Crystal  Case  Functional  Remark  Result
rutile-structured TiO2 with 2 aluminum substituted for titanium and 1 missing oxygen atom per 8 formula units  lowest-energy configuration found, (101) film strained 50% of the way to the MoO2 lattice, space group P1, ideal rutile axes  PBEsol  the same calculation in r2SCAN+rVV10 missed its lab check; the cell is polar, so this may be a frozen ferroelectric's response; r2SCAN+rVV10 missed a lab check of how strain shifts anatase's soft mode; undoped rutile TiO2 comes out much too soft  soft-mode frequency along a 239 cm-1; soft-mode frequency along b 239 cm-1; soft-mode frequency along c 124 cm-1; soft-mode share of the ionic permittivity along a 0.11; soft-mode share of the ionic permittivity along b 0.10; soft-mode share of the ionic permittivity along c 0.67
NH2/NH-terminated amorphous Si3N4 (4.3 NH2/nm², 4.3 NH/nm²)  reaction [C5H7O2]* + Mo(CO)6 → [C5H7O2]Mo(CO)5* + CO at a full inhibitor layer of acetylacetone (enol) (bound by Hacac + NH2* → C5H7O2* + NH3; 3.4 per nm²), less one molecule per cell,, 1.16 nm² slab cell, gas phase at 10 Pa  transition-state theory on rev-vdW-DF2//r2SCAN+rVV10  not checked against measurements; an unconfirmed saddle; its edge-sharing tetrahedra may be unusually reactive; one patch of a glass that a learned potential made; the slab has a lower form; with estimated vibrations  Arrhenius activation energy of the reaction from the adsorbed state (250 °C) 1.22 eV; log10 of the rate constant of the reaction from the adsorbed state in s⁻¹ (250 °C) 0.8; log10 of the reverse rate constant in s⁻¹ (250 °C) 5.8; log10 of the reaction probability per collision (250 °C) -11.5